DFT results

Within PBEsol, Cu₃Nb in P4/mmm is found to have an elastic modulus C13 of 144.3 GPa, an elastic modulus C33 of 211.9 GPa, an elastic modulus C44 of 106.0 GPa, a polycrystalline Poisson's ratio ν (Hill average) of 0.340, a longitudinal wave velocity of the polycrystalline aggregate of 5.249 km s⁻¹ and a polycrystalline shear wave velocity of 2.584 km s⁻¹.
ordered Mg₀.₇₅Cd₀.₂₅O in P6̄m2 was studied in AM05, where its elastic modulus C13 equals 79.19 GPa, its elastic modulus C33 equals 235.8 GPa, its elastic modulus C44 equals 77.36 GPa, its polycrystalline Poisson's ratio ν (Hill average) equals 0.345, its longitudinal wave velocity of the polycrystalline aggregate equals 6.693 km s⁻¹ and its polycrystalline shear wave velocity equals 3.256 km s⁻¹.
ScAu2Sb in P4/mmm was studied in PBEsol, where its elastic modulus C13 equals 101.0 GPa, its elastic modulus C33 equals 134.5 GPa, its elastic modulus C44 equals 32.01 GPa, its unscreened plasma energy averaged over polarisation directions equals 5.450 eV, its Drude plasma frequency for light polarized in the basal plane equals 5.143 eV and its c-axis Drude plasma frequency equals 6.015 eV.
Within GAM, AuClRb₂ in R3̄m is found to have an elastic modulus C13 of 10.26 GPa, an elastic modulus C33 of 19.29 GPa, an elastic modulus C44 of 9.81 GPa, a polycrystalline Poisson's ratio ν (Hill average) of 0.285, a longitudinal wave velocity of the polycrystalline aggregate of 2.308 km s⁻¹ and a polycrystalline shear wave velocity of 1.266 km s⁻¹.
Within PBEsol, NaGaGeO4 in I-4 is found to have an elastic modulus C13 of 38.85 GPa, an elastic modulus C33 of 47.73 GPa, an elastic modulus C44 of 32.03 GPa, a polycrystalline Poisson's ratio ν (Hill average) of 0.291, a longitudinal wave velocity of the polycrystalline aggregate of 4.545 km s⁻¹ and a polycrystalline shear wave velocity of 2.466 km s⁻¹.
Within PBEsol, Hf₂N₂S in P6₃/mmc is found to have an elastic modulus C13 of 107.9 GPa, an elastic modulus C33 of 284.8 GPa, an elastic modulus C44 of 87.29 GPa, a polycrystalline Poisson's ratio ν (Hill average) of 0.309, a longitudinal wave velocity of the polycrystalline aggregate of 5.397 km s⁻¹ and a polycrystalline shear wave velocity of 2.835 km s⁻¹.
ScZn3GaO6 in R3m was studied in PBEsol, where its elastic modulus C13 equals 113.5 GPa, its elastic modulus C33 equals 263.8 GPa, its elastic modulus C44 equals 46.12 GPa, its polycrystalline Poisson's ratio ν (Hill average) equals 0.350, its longitudinal wave velocity of the polycrystalline aggregate equals 6.666 km s⁻¹ and its polycrystalline shear wave velocity equals 3.198 km s⁻¹.
Lu2ZrRh in P4/mmm was studied in PBEsol, where its elastic modulus C13 equals 65.67 GPa, its elastic modulus C33 equals 111.5 GPa, its elastic modulus C44 equals 49.40 GPa, its polycrystalline Poisson's ratio ν (Hill average) equals 0.320, its longitudinal wave velocity of the polycrystalline aggregate equals 3.610 km s⁻¹ and its polycrystalline shear wave velocity equals 1.859 km s⁻¹.
Within PBEsol, Al₂PtTi in P4/mmm is found to have an elastic modulus C13 of 123.6 GPa, an elastic modulus C33 of 214.6 GPa, an elastic modulus C44 of 104.5 GPa, a polycrystalline Poisson's ratio ν (Hill average) of 0.293, a longitudinal wave velocity of the polycrystalline aggregate of 5.630 km s⁻¹ and a polycrystalline shear wave velocity of 3.048 km s⁻¹.
K₂LiP in R3m was studied in optB88-vdW (remark: doubtful: it relaxed to a cell whose proportions differ from the given one's by over 8%), where its elastic modulus C13 equals 8.19 GPa, its elastic modulus C33 equals 12.77 GPa, its elastic modulus C44 equals 11.13 GPa, its polycrystalline Poisson's ratio ν (Hill average) equals 0.228, its longitudinal wave velocity of the polycrystalline aggregate equals 4.010 km s⁻¹ and its polycrystalline shear wave velocity equals 2.381 km s⁻¹.
RbCs4AuP2 in R-3m was studied in LDA, where its elastic modulus C13 equals 7.90 GPa, its elastic modulus C33 equals 54.06 GPa, its elastic modulus C44 equals 5.34 GPa, its polycrystalline Poisson's ratio ν (Hill average) equals 0.335, its longitudinal wave velocity of the polycrystalline aggregate equals 2.542 km s⁻¹ and its polycrystalline shear wave velocity equals 1.265 km s⁻¹.
RbSe₄TlY₂ in P6̄m2 was studied in PBEsol, where its elastic modulus C13 equals 26.06 GPa, its elastic modulus C33 equals 74.89 GPa, its elastic modulus C44 equals 24.75 GPa, its polycrystalline Poisson's ratio ν (Hill average) equals 0.259, its longitudinal wave velocity of the polycrystalline aggregate equals 3.596 km s⁻¹ and its polycrystalline shear wave velocity equals 2.050 km s⁻¹.
B₂NP in I4̄2d was studied in LDA, where its elastic modulus C13 equals 131.2 GPa, its elastic modulus C33 equals 480.0 GPa, its elastic modulus C44 equals 268.1 GPa, its polycrystalline Poisson's ratio ν (Hill average) equals 0.147, its Vickers hardness (empirical model) equals 35.22 GPa and its longitudinal wave velocity of the polycrystalline aggregate equals 13.04 km s⁻¹.
CaRuPb2O6 in R-3 was studied in PBEsol, where its elastic modulus C13 equals 68.79 GPa, its elastic modulus C33 equals 150.5 GPa, its elastic modulus C44 equals 42.69 GPa, its largest on-site spin moment equals 0.823 Bohr magnetons, its polycrystalline Poisson's ratio ν (Hill average) equals 0.325 and its longitudinal wave velocity of the polycrystalline aggregate equals 4.470 km s⁻¹.
Within PBEsol, As₂HfLa in R3̄m is found to have an elastic modulus C13 of 78.22 GPa, an elastic modulus C33 of 155.1 GPa, an elastic modulus C44 of 85.29 GPa, an unscreened plasma energy averaged over polarisation directions of 4.438 eV, a Drude plasma frequency for light polarized in the basal plane of 4.507 eV and a c-axis Drude plasma frequency of 4.295 eV.
Within PBEsol, MgZn2S2Se in I-4m2 is found to have an elastic modulus C13 of 56.01 GPa, an elastic modulus C33 of 88.06 GPa, an elastic modulus C44 of 35.67 GPa, a polycrystalline Poisson's ratio ν (Hill average) of 0.328, a longitudinal wave velocity of the polycrystalline aggregate of 5.133 km s⁻¹ and a polycrystalline shear wave velocity of 2.598 km s⁻¹.
Al4As3Sb in R3m was studied in LDA, where its elastic modulus C13 equals 34.74 GPa, its elastic modulus C33 equals 137.8 GPa, its elastic modulus C44 equals 34.57 GPa, its polycrystalline Poisson's ratio ν (Hill average) equals 0.258, its Vickers hardness (empirical model) equals 5.952 GPa and its longitudinal wave velocity of the polycrystalline aggregate equals 5.522 km s⁻¹.
Within rVV10, BiCaClMg in R3̄m is found to have an elastic modulus C13 of 24.78 GPa, an elastic modulus C33 of 64.03 GPa, an elastic modulus C44 of 24.00 GPa and a polycrystalline Poisson's ratio ν (Hill average) of 0.278.
AgFeNi₅Pt in P4/mmm was studied in PBEsol, where its elastic modulus C13 equals 183.3 GPa, its elastic modulus C33 equals 250.7 GPa, its elastic modulus C44 equals 115.6 GPa, its largest on-site spin moment equals 2.865 Bohr magnetons, its polycrystalline Poisson's ratio ν (Hill average) equals 0.330 and its longitudinal wave velocity of the polycrystalline aggregate equals 5.308 km s⁻¹.
GaLaLi₂O₄ in I4̄2m was studied in HSEsol, where its elastic modulus C13 equals 88.20 GPa, its elastic modulus C33 equals 146.6 GPa, its elastic modulus C44 equals 51.15 GPa, its polycrystalline Poisson's ratio ν (Hill average) equals 0.309, its longitudinal wave velocity of the polycrystalline aggregate equals 6.145 km s⁻¹ and its polycrystalline shear wave velocity equals 3.232 km s⁻¹.
Within HSE06, Ag₂AuSn in P4/mmm is found to have an elastic modulus C13 of 67.17 GPa, an elastic modulus C33 of 112.0 GPa, an elastic modulus C44 of 23.44 GPa, a polycrystalline Poisson's ratio ν (Hill average) of 0.386, a longitudinal wave velocity of the polycrystalline aggregate of 3.179 km s⁻¹ and a polycrystalline shear wave velocity of 1.370 km s⁻¹.
MoO₆Pb₃ in R3̄ was studied in HSE12s, where its elastic modulus C13 equals 58.61 GPa, its elastic modulus C33 equals 104.2 GPa, its elastic modulus C44 equals 12.80 GPa, its polycrystalline Poisson's ratio ν (Hill average) equals 0.421, its longitudinal wave velocity of the polycrystalline aggregate equals 3.216 km s⁻¹ and its polycrystalline shear wave velocity equals 1.188 km s⁻¹.
AsLaOZn in R3̄m was studied in PBEsol, where its elastic modulus C13 equals 51.02 GPa, its elastic modulus C33 equals 162.7 GPa, its elastic modulus C44 equals 36.03 GPa, its polycrystalline Poisson's ratio ν (Hill average) equals 0.287, its longitudinal wave velocity of the polycrystalline aggregate equals 4.855 km s⁻¹ and its polycrystalline shear wave velocity equals 2.654 km s⁻¹.
Within GAM, RbNaZn2Sb2 in P-3m1 is found to have an elastic modulus C13 of 5.92 GPa, an elastic modulus C33 of 25.95 GPa, an elastic modulus C44 of 7.85 GPa, a polycrystalline Poisson's ratio ν (Hill average) of 0.227, a longitudinal wave velocity of the polycrystalline aggregate of 3.172 km s⁻¹ and a polycrystalline shear wave velocity of 1.884 km s⁻¹.
F₂O₆P₂Se in P3̄ was studied in rVV10, where its elastic modulus C13 equals 15.36 GPa, its elastic modulus C33 equals 30.73 GPa, its elastic modulus C44 equals 18.12 GPa and its polycrystalline Poisson's ratio ν (Hill average) equals 0.186.
CuMgSrZn in R3m was studied in PBEsol, where its elastic modulus C13 equals 17.80 GPa, its elastic modulus C33 equals 49.52 GPa, its elastic modulus C44 equals 11.66 GPa, its unscreened plasma energy averaged over polarisation directions equals 5.500 eV, its Drude plasma frequency for light polarized in the basal plane equals 5.936 eV and its c-axis Drude plasma frequency equals 4.502 eV.
AgCuZn₂ in P4/mmm was studied in PBEsol, where its elastic modulus C13 equals 120.3 GPa, its elastic modulus C33 equals 132.4 GPa, its elastic modulus C44 equals 78.45 GPa, its unscreened plasma energy averaged over polarisation directions equals 9.017 eV, its Drude plasma frequency for light polarized in the basal plane equals 9.210 eV and its c-axis Drude plasma frequency equals 8.618 eV.
Within PBEsol, AlNbO₄ in I4₁md is found to have an elastic modulus C13 of 152.3 GPa, an elastic modulus C33 of 451.8 GPa, an elastic modulus C44 of 109.5 GPa, a polycrystalline Poisson's ratio ν (Hill average) of 0.287, a longitudinal wave velocity of the polycrystalline aggregate of 8.599 km s⁻¹ and a polycrystalline shear wave velocity of 4.701 km s⁻¹.
Al₂RuW in I4/mmm was studied in PBEsol, where its elastic modulus C13 equals 159.1 GPa, its elastic modulus C33 equals 267.3 GPa, its elastic modulus C44 equals 90.71 GPa, its unscreened plasma energy averaged over polarisation directions equals 6.317 eV, its Drude plasma frequency for light polarized in the basal plane equals 6.472 eV and its c-axis Drude plasma frequency equals 5.993 eV.
Within PBEsol, ordered Cs₀.₅Rb₀.₅LaO₂ in P6̄m2 is found to have an elastic modulus C13 of 32.07 GPa, an elastic modulus C33 of 105.1 GPa, an elastic modulus C44 of 16.92 GPa, a polycrystalline Poisson's ratio ν (Hill average) of 0.307, a longitudinal wave velocity of the polycrystalline aggregate of 4.397 km s⁻¹ and a polycrystalline shear wave velocity of 2.321 km s⁻¹.
HfLaP₂ in R3̄m was studied in PBEsol, where its elastic modulus C13 equals 85.31 GPa, its elastic modulus C33 equals 182.0 GPa, its elastic modulus C44 equals 95.58 GPa, its unscreened plasma energy averaged over polarisation directions equals 4.714 eV, its Drude plasma frequency for light polarized in the basal plane equals 4.788 eV and its c-axis Drude plasma frequency equals 4.560 eV.
Within PBEsol, As₂BaLi₄ in R3̄m is found to have an elastic modulus C13 of 11.91 GPa, an elastic modulus C33 of 85.77 GPa, an elastic modulus C44 of 23.69 GPa, a polycrystalline Poisson's ratio ν (Hill average) of 0.185, a longitudinal wave velocity of the polycrystalline aggregate of 4.559 km s⁻¹ and a polycrystalline shear wave velocity of 2.835 km s⁻¹.